{"compound": "KScO₂ (potassium scandium oxide)", "space_group": "R3̄m", "system": "+3% uniaxial deformation along [11̄00]", "method": "DFT (PBEsol)", "energy relative to the unstrained cell [meV/atom]": 7.216, "uniaxial stress, positive in tension [GPa]": 5.830}
{"compound": "brownmillerite Sr2In2O5", "space_group": "Ima2", "system": "-1% uniaxial strain along [001]", "method": "SevenNet-l3i5 (machine-learned potential)", "energy relative to the unstrained cell [meV/atom]": 0.610, "uniaxial stress, positive in tension [GPa]": -1.204}
{"compound": "Al₂SbAs", "space_group": "R3m", "system": "(0001)-plane biaxial strain: -1.6%", "method": "DFT (PBE)", "energy relative to the unstrained cell [meV/atom]": 5.516, "mean in-plane stress, positive in tension [GPa]": -2.086}
{"compound": "Cd₃SSeTe", "space_group": "P3m1", "system": "(0001)-plane biaxial strain: +3%", "method": "DFT-LDA", "energy relative to the unstrained cell [meV/atom]": 13.50, "mean in-plane stress, positive in tension [GPa]": 2.572}
{"compound": "Si₆Ge₃CSn₂", "space_group": "Cm", "system": "(001)-plane biaxial strain: -2.25%", "method": "GFN1-xTB (tight binding)", "energy relative to the unstrained cell [meV/atom]": 7.437, "mean in-plane stress, positive in tension [GPa]": -1.571}
{"compound": "Sr₂InTaO₆ (strontium indium tantalum oxide)", "space_group": "C2/m", "system": "(100)-plane biaxial strain: +2%", "method": "DFT (PBE)", "energy relative to the unstrained cell [meV/atom]": 9.056, "mean in-plane stress, positive in tension [GPa]": 5.202}
{"compound": "demicheleite-(Cl) (bismuth sulfochloride)", "space_group": "Pnma", "system": "+3% uniaxial deformation along [010]", "method": "PET-MAD-S 1.6+D3(BJ) (machine-learned potential)", "energy relative to the unstrained cell [meV/atom]": 3.801, "uniaxial stress, positive in tension [GPa]": 1.598}
{"compound": "Li₅TaO₅ (lithium tantalum oxide)", "space_group": "C2/m", "system": "+0.75% uniaxial deformation along [100]", "method": "PET-MAD-S 1.6 (machine-learned potential)", "energy relative to the unstrained cell [meV/atom]": 0.264, "uniaxial stress, positive in tension [GPa]": 1.159}
{"compound": "Co₂NiSi₆ (cobalt nickel silicide)", "space_group": "P3̄m1", "system": "(0001)-plane biaxial strain: -3.6%", "method": "SevenNet-0 (machine-learned potential)", "energy relative to the unstrained cell [meV/atom]": 13.06, "mean in-plane stress, positive in tension [GPa]": -4.466}
{"compound": "Cu-Au-Ag compound Cu₂AuAg", "space_group": "Pmm2", "system": "(001)-plane biaxial strain: +1%", "method": "EAM (force field)", "energy relative to the unstrained cell [meV/atom]": 1.439, "mean in-plane stress, positive in tension [GPa]": 1.549}
{"compound": "lanthanum yttrium sulfide", "space_group": "P3m1", "system": "+0.5% uniaxial deformation along [112̄0]", "method": "DFT (PBEsol)", "energy relative to the unstrained cell [meV/atom]": 0.047, "uniaxial stress, positive in tension [GPa]": 0.132}
{"compound": "In₄AlN₅ (indium aluminum nitride)", "space_group": "C2/m", "system": "(001)-plane biaxial strain: -2%", "method": "GFN1-xTB (tight binding)", "energy relative to the unstrained cell [meV/atom]": 8.523, "mean in-plane stress, positive in tension [GPa]": -5.239}